Simulation summary

Compound & System & Functional & Remark & Axial part (A∥ − A$_{iso}$)/2 of the niobium-93 hyperfine tensor [MHz] \\
\hline
monoclinic zirconium(IV) oxide & Nb$_{Zr}$-Cl$_{O}$, charge -1, spin 1/2, on the O site with 3 Zr at a mean 2.09 Å, about C1 symmetry, nucleus: Nb with 6 O at 2.12 to 2.34 Å and 1 Cl at 2.39 Å, part of the defect and with the most spin & HSE06 & transition-metal guests' couplings missed their lab check; the orbital term is left out, and may be large & -72.6 \\